| Compound | Space group | Method | Remark | ΔH_f [eV per atom] |
|---|---|---|---|---|
| Zr3Pt3Al2Ga | Amm2 | DFT (r2SCAN) | doubtful: it relaxed to a cell whose proportions differ from the given one's by over 8% | -1.11 |
| BeCs₂O₂ | #12 | DFT (PBEsol) | - | -1.86 |